Computed values

## Ca₂VMnO₇ (space group Cm), neutral O vacancy defect (site 2 of 5), 33-atom cell
GGA-PBEsol results
total spin magnetic moment of the cell: 8 μB
max. atomic spin moment m_s: 2.168 μB